Simulation summary

At the HSE06, on the structure from r²SCAN+U, of the electrons alone, at long wavelengths level, WFe$_2$O$_6$ [P4$_2$/mnm, tetragonal] shows a linear birefringence of 0.104 and an index of refraction (n) of 2.460.